Calculated properties

CdZn3S4 (space group P3m1) by DFT-PBEsol => lattice parameter along the a axis 3.855 angstrom, c-axis length 25.46 angstrom, ρ<sub>calc</sub> 4.427 g/cm^3, average nearest-neighbor distance 2.338 angstrom
ZrTiO<sub>4</sub> (space group #65) by PET-MAD-S 1.6+D3(BJ) (machine-learned potential) => lowest optical phonon frequency at Γ (imaginary shown as negative) -191.2 cm-1
HfNi<sub>6</sub>Ge<sub>3</sub>Si<sub>3</sub> (space group #187) by SCAN (remark: doubtful: it includes the strain energy of another functional's geometry) => formation energy per atom -0.44 eV atom⁻¹
In4Ga3As7 (space group R3m), R3m order with 14% unlike pairs by DFT-PBE => ρ<sub>calc</sub> 5.216 g/cm^3, average nearest-neighbor distance 2.570 angstrom, lattice parameter along the a axis 4.246 angstrom, c-axis length 72.97 angstrom
Ga<sub>5</sub>AlPAs<sub>5</sub> (space group #6) by PET-OMat-S (machine-learned potential) => θ<sub>D</sub> from the mean sound velocity 339.8 K
PdHg<sub>7</sub> (space group #25) by DFT (r2SCAN) => electronic density of states near the Fermi level (within about 0.2 eV) 0.308 states/eV per atom
paratellurite (TeO<sub>2</sub>), (001) biaxial strain, ε = +1.6% by DFT-PBE => lattice parameter along the a axis 5.056 angstrom, c-axis length 7.595 angstrom, ρ<sub>calc</sub> 5.461 g/cm^3, average nearest-neighbor distance 1.909 angstrom, shortest O–neighbor distance in the first coordination shell 1.909 angstrom, d<sub>max</sub> from O to its first coordination shell 1.909 angstrom [expt.: unstrained TeO2 (paratellurite, P41212): density = 6 g/cm³ (293 K); unstrained TeO2 (α (paratellurite), P41212): a = 4.79 Å (single crystal)]
Cs2CdPbBr6 (space group Fm-3m), +1% biaxial strain in the (001) plane by hybrid DFT (HSE06) => computed E<sub>gap</sub> 2.60 eV
CuPtNiGa (space group F-43m) by DFT-PBE => ρ<sub>calc</sub> 12.14 g/cm^3, average nearest-neighbor distance 2.581 angstrom, lattice parameter along the a axis 5.961 angstrom, average distance from the Cu site to its 8 nearest neighbors 2.581 angstrom
Mg4ZrSnO8 (space group F-43m) by HSEsol => computed minimum direct energy gap 4.218 eV
ZrPt<sub>3</sub>S<sub>6</sub>Se<sub>2</sub> (space group #156) by DFT-PBEsol (remark: doubtful) => electronic density of states near the Fermi level (within about 0.4 eV) 0.155 states/eV per atom
Hf<sub>3</sub>ZrO<sub>8</sub> (space group #15) by DFT-PBE (remark: doubtful) => hole effective mass (harmonic mean over directions) 1.267 m0
Al<sub>6</sub>P<sub>5</sub>As (space group #156) by HSE06@PBE => computed E<sub>gap</sub> 1.97 eV
Ga2Al3Sb2As3 (space group Cm) by DFT-PBE => hole effective mass (harmonic mean over directions) 0.162 m0
ZnCdO<sub>2</sub> (space group #123) by DFT-PBE (remark: doubtful) => electronic density of states near the Fermi level (within about 0.2 eV) 0.043 states/eV per atom
SnSiO<sub>4</sub> (space group #3), uniaxially strained by +3% along [100], zero transverse strain by PBE+D3(BJ) => hole effective mass (harmonic mean over directions) 4.098 m0
Pb<sub>3</sub>NbZr<sub>2</sub>O<sub>9</sub> (space group #65), P = 12 GPa by SevenNet-l3i5 (machine-learned potential) => average volume per atom 13.7 Å³/atom
PdNb<sub>2</sub>S<sub>6</sub> (space group #12) by rev-vdW-DF2 => electronic density of states near the Fermi level (within about 0.2 eV) 0.170 states/eV per atom
CdF<sub>2</sub>, 2D sheet, uniaxial strain of +3.2% parallel to the shortest primitive vector by DFT-PBE (remark: without LO-TO splitting) => highest Γ-point phonon frequency 305 cm-1
RuNiSi2 (space group P21), -3% uniaxial strain along [001] by WC => computed E<sub>gap</sub> 0.00 eV
antiperovskite Fe<sub>3</sub>RhN (space group #221), (001) biaxial strain, ε = -1% by DFT (LDA) => electronic density of states near the Fermi level (within about 0.2 eV) 1.186 states/eV per atom, spin polarisation of the electronic states near the Fermi level -15.98 %, largest atomic spin magnetic moment 2.378 Bohr magnetons
KAuF4 (space group I4/mcm) by DFT-PBE => formation energy per atom -1.85 eV atom⁻¹
Zn<sub>2</sub>SiO<sub>4</sub>-II, +1.2% uniaxial deformation along [001] by MACE-MPA-0 (machine-learned potential) => E<sub>strained</sub> − E<sub>unstrained</sub> 0.443 meV per atom, uniaxial stress (tension positive) 1.000 GPa
TaNbC2 (space group R-3m) by DFT-PBE => average volume per atom 11.3 Å³/atom